1. Cu2FeNbS4 (No. 111): PBE magnetic moment per atom 0.00 μB per atom
2. K2TlCl3 (No. 63): r²SCAN+rVV10 magnetic moment per atom 0.00 μB per atom
3. CsReH8 (No. 12): r2SCAN magnetic moment per atom 0.00 μB per atom
4. CaBiO2Br (P21/m): HSEsol magnetic moment per atom 0.00 μB per atom